Computed values

Formula, Symmetry, Case, Theory, Remark, Result, experiment
SnGe2Se2Te, P3m1, -, PBE, doubtful, hole mass (harmonic mean over directions) 0.237 m_e, -
H2NiO2, P-3m1, "sheet, 1 layer", LDA, -, magnetic moment 0.40 μB per atom, -
InGa3As4, Cm, "(010) surface, 8.3 Å film", revTPSS, -, calculated band gap 1.36 eV, "In0.25Ga0.75As (alloy, F-43m): band gap = 1.18 eV (film, strained on GaAs, optical measurement)"
Hf2TiN3, I4/mmm, "(001) surface, 6.7 Å film", PBEsol, doubtful: it includes the strain energy of another functional's geometry, surface energy 1.59 J/m², -